DFT results

Formula	System	Functional	Remark	ΔH_298 with respect to the isolated reactants [kJ mol⁻¹]
the product complex of the gas-phase reaction MoO2Br2 + SiH(NH2)3 → MoH(O)2Br + SiBr(NH2)3	singlet; second reactant: a molecular model of a hydride on nitride; surface modeled: silicon nitride	ωB97M-V//ωB97X-D3(BJ)	not checked against measurements	-91.4